DFT results

| crystal | space group | case | method | calculated minimum direct band gap [eV] | measured |
|---|---|---|---|---|---|
| RbKTiCl6 | F-43m | -0.5% uniaxial strain along [001] | GGA-PBE | 2.150 | - |
| ScInS3 | - | 2D sheet | HSE06 | 2.100 | - |
| tetragonal ordered Ge0.25Si0.75 | P-4m2 | - | PBE0@PBE | 1.794 | - |
| trigonal ScGe2SbS5 | P3m1 | - | rev-vdW-DF2 | 0.836 | - |
| BaSrZrSnO6 | P4/mmm | - | RPBE | 2.435 | - |
| rhombohedral ordered AlP0.5As0.5 | R3m | uniaxially strained by -0.5% along [0001] | LDA | 2.119 | - |
| orthorhombic MgCd3S2Se2 | Amm2 | using the MgZn3S2Se2 cell parameters | GGA-PBEsol | 1.108 | - |
| monoclinic GeSi2N4 | Pm | - | GGA-PBEsol | 3.777 | - |
| AgInSTe | I212121 | - | r²SCAN | 0.621 | - |
| trigonal Zn3SSeTe | P3m1 | (11-20) in-plane biaxial strain of +1.5% | r²SCAN | 0.598 | - |
| trigonal MgZn2S3 | P3m1 | - | PBE0 | 4.146 | - |
| monoclinic W3MoSe6Te2 | Pm | - | HSEsol | 1.448 | - |
| orthorhombic SnO | Pmn21 | (010) in-plane biaxial strain of -0.5% | LDA | 1.814 | unstrained SnO (P4/nmm): smallest direct gap 2.27 eV |
| InGa2AlP4 | Pm | +2% uniaxial strain along [001] | GGA-PBE | 1.133 | - |
| KLaHf2O6 | Amm2 | at 8 GPa | HSE06@PBE | 5.496 | - |
| zinc-blende ZnS | F-43m | - | GW (G0W0@PBE) | 3.104 | band gap 3.8 eV (zincblende, direct) |